Computed values

## Ba- and Ta-codoped o-Hf0.5Zr0.5O2 (Pca2₁), Ba at 3.12% and Ta at 6.25% of the cation sublattice, no applied stress, one SQS realization with cell contents Zr15Hf14Ta2BaO64
r²SCAN+rVV10 results
ECN of Ba: 7.0
mean Ba bond length: 2.490 Å
ECN of O: 3.3
mean O bond length: 2.132 Å